Computed values

compound  space group  system  functional  remark  result
alpha-SnO  P4/nmm  point defect Cr_Sn  r²SCAN+rVV10  -  minimum Cr–O interatomic distance in charge state 0 1.98 Å; Cr dopant offset from the lattice site at q = 0 0.71 Å
Ga1 In1 O4 Zn1  R3m  point defect Cr_Ga  DD-RSH-CAM  -  minimum Cr–O interatomic distance in charge state +2 1.65 Å; Cr dopant offset from the lattice site at q = +2 0.04 Å; minimum Cr–O interatomic distance in charge state +1 1.79 Å; Cr dopant offset from the lattice site at q = +1 0.02 Å; minimum Cr–O interatomic distance in charge state 0 1.92 Å; Cr dopant offset from the lattice site at q = 0 0.03 Å
ordered Hf0.5Zr0.5O2  P21  point defect Cr_Hf, alloy with an ordered atomic arrangement  DFT-HSE06  this charge state isn't settled  minimum Cr–O interatomic distance in charge state -3 2.04 Å; Cr dopant offset from the lattice site at q = -3 0.20 Å
ferroelectric LiNbO3  R3c  interstitial Cr  DFT-HSE06  the guest may have taken a host atom's site; this charge state isn't settled  minimum Cr–O interatomic distance in charge state +6 1.66 Å; minimum Cr–O interatomic distance in charge state +5 1.65 Å; minimum Cr–O interatomic distance in charge state +4 1.80 Å; minimum Cr–O interatomic distance in charge state +3 1.98 Å